Calculated properties

formula & space group & functional & result \\
\hline
NiIn2SnO6 & R3 & r2SCAN+U & largest atom-resolved magnetic moment 1.71 Bohr magnetons; saturation magnetization 0.00 T; E(lowest non-FM order) − E(FM) -1.5 meV per magnetic atom \\
PtTiF7 & C2 & r2SCAN+rVV10 & ρ 5.19 g/cm^3; energy relative to competing phases 32 meV per atom; E_coh 4.52 eV/atom \\
SrMnWO6 & P2_1/m & r2SCAN+U & theoretical Eg 2.04 eV \\
Sr3BiO5 & P2_1/m & DFT-r2SCAN & theoretical smallest valence-to-conduction band separation at the same k-point 2.03 eV \\